Experiment gives Li2B4O7 (I41cd) an optical gap of 7.3 eV (absorption edge). DD-r2SCANH gives Li2B4O7 (I41cd) a calculated band-gap energy of 10.2 eV. HSE06 hybrid DFT gives TlNbO3 (P4mm) a calculated band-gap energy of 1.2 eV. HSE06 hybrid DFT gives LiAgSnS3 (Cc) a calculated band-gap energy of 1.9 eV. HSE06 hybrid DFT predicts that orthorhombic BF₄SbZn₂ (P2₁2₁2₁) has a calculated band-gap energy of 3.5 eV.